At the GGA-PBEsol level, Sn2GeSiO8 [I-4, tetragonal] shows a density of 6.401 g/cm³, a mean distance to the nearest neighbour of 1.785 Å, a lattice constant a of 4.754 Å, a lattice constant c of 10.70 Å and a mean distance from the Sn site to its 8 nearest neighbours of 2.200 Å. According to GGA-PBEsol, InGa3N3As [Cm] has a density of 6.150 g/cm³, a mean distance to the nearest neighbour of 2.050 Å, a lattice constant a of 11.51 Å, a lattice constant b of 3.458 Å, a lattice constant c of 6.056 Å and a β of the conventional cell of 98.79 °.